Simulation summary

HSE06 predicts that Ir3SeSTe4 [Cm, monoclinic] has a calculated band gap of 0.00 eV.

rVV10 gives AsO (arsenic monoxide) [P-1, triclinic] a volume of 15.9 Å³ per atom.

PBEsol gives a (10-10) surface slab of Mo2Zn intermetallic (~12 Å thick ({211} of the parent cubic lattice)) a work function of 4.00 eV.

BEEF-vdW gives a neutral Ga-on-Sn antisite in La5Ga2Sn [I4/mcm] (32-atom cell) a density of states within about 0.4 eV of the Fermi level of 1.200 states/eV per atom.

r2SCAN+D3(BJ)-ATM gives a substitutional Rb impurity at the Ba site (14-fold site) in Ba5SnGe2 (barium tin germanide) [Fmmm, orthorhombic] (1-in-20 replacement) a density of states within about 0.4 eV of the Fermi level of 0.518 states/eV per atom.

PBEsol predicts that the (100) face of YSc2Sb3 (yttrium scandium antimonide) [I4/mmm, tetragonal] (thickness t = 6.3 Å) (remark: doubtful) has a density of states within about 0.2 eV of the Fermi level of 0.552 states/eV per atom.

r²SCAN gives a neutral Hf vacancy (site 2 of 2) in Hf2TiC3 [P-3m1] (48-atom cell) a density of states within about 0.4 eV of the Fermi level of 0.241 states/eV per atom.

r²SCAN predicts that CoPd2Se4 (cobalt palladium selenide) [C2/m, monoclinic] has a bulk modulus of 99 GPa.

r2SCAN+SOC predicts that AuSn5P4 [I4/mmm] has a calculated band gap of 0.00 eV.

EAM (force field) gives Ti8Ta intermetallic [I4/mmm, tetragonal] a shear modulus (Hill average) of 30.75 GPa, a Young's modulus (Hill average) of 83.81 GPa, an elastic constant C11 of 167.8 GPa, an elastic constant C12 of 45.63 GPa, an elastic constant C13 of 93.43 GPa and an elastic constant C33 of 115.5 GPa.

r2SCAN+D3(BJ)-ATM predicts that CuBiHfS4 [Imma] has a calculated widest gap near the Fermi level of 0.580 eV and a calculated gap between filled and empty levels of 0.580 eV.

r²SCAN gives a substitutional Pt impurity at the Pd site (6-fold site) in Pd16Se7 (palladium selenide) [I-43m, cubic] (1-in-32 replacement) a lattice constant a of 9.254 Å, a mean distance from the doped site to its 6 nearest neighbours of 2.651 Å and a change in volume per atom of -0.071 %.

PBEsol gives the (101) surface of Mg2Y3 [P4/mmm] (10.9 Å film) a density of states within about 0.2 eV of the Fermi level of 1.366 states/eV per atom.

LDA predicts that the (010) surface of Ga2Al3As4Sb [Imm2] (8.2 Å film) has an ionization potential of 4.95 eV.

HSEsol+SOC predicts that a (101) surface slab of BaMg intermetallic (about 12 Å thick, with calcium in place of the outermost barium) has a density of states within about 0.2 eV of the Fermi level of 0.771 states/eV per atom.

PBEsol predicts that CsRbNaYCl6 [F-43m] has an energy of formation of -2.17 eV per atom.

mBEEF predicts that a substitutional Sb impurity at the Ge site in K3H2GeNO3 [P-1, triclinic] (1-in-4 replacement) has a net spin moment of the cell of 1 μB and a largest spin moment on one atom of 0.252 μB.

PBEsol gives the (110) face of IrRh2Pt intermetallic [P4/mmm, tetragonal] (thickness t = 9.6 Å) a density of states within about 0.2 eV of the Fermi level of 1.402 states/eV per atom.

HSE06 predicts that Rb2LaNb2O7Cl [P4/mmm, tetragonal] has a calculated widest gap near the Fermi level of 2.930 eV and a calculated gap between filled and empty levels of 2.930 eV.

LDA predicts that a substitutional Ge impurity at the In site (site 3 of 4) in ordered InTe0.25S0.75 [Pm, monoclinic] (x_Ge = 6.25%) (remark: doubtful: the moment doesn't fit the electron count, so bands are partly filled on this k-mesh) has a net spin moment of the cell of 0.677 μB and a largest spin moment on one atom of 0.077 μB.

r²SCAN gives a neutral Al vacancy defect (site 1 of 2) in Y3AlO6 (yttrium aluminum oxide) [R-3, rhombohedral] (40-atom host supercell) a net spin moment of the cell of 3 μB and a largest spin moment on one atom of 0.333 μB.

HISS+SOC predicts that the (100) face of Cs2TlCl5 (cesium thallium chloride) [I4mm, tetragonal] (thickness t = 11.6 Å) has a calculated band gap of 4.10 eV.

r²SCAN predicts that Ga substituting for Ge in Zr5GeSb3 [P63/mcm] (1 in 4) has a lattice constant a of 8.671 Å, a lattice constant c of 5.854 Å, a mean distance from the doped site to its 8 nearest neighbours of 2.775 Å and a change in volume per atom of -0.102 %.

When ZnSnP2 (I-42d) is measured, a = 5.651 Å. HSE06 predicts that chalcopyrite zinc tin diphosphide [I-42d, tetragonal] has a lattice constant a of 5.666 Å and a lattice constant c of 11.34 Å.